Computed values

ZnHg<sub>2</sub>Se<sub>3</sub> (P1, No. 1) | rev-vdW-DF2 | mean distance from Zn to its 2 nearest neighbours 2.465 Å